First-principles data

AlGa4As5 (I-4m2) | PET-OMAD-S (machine-learned potential) | lowest q = 0 optical phonon frequency ν_opt (minus sign if imaginary): 56.83 1/cm
AlIn3As2Sb2 (Cmm2), -1% uniaxial strain along [010] | BEEF-vdW | volume: 31.7 Å³/atom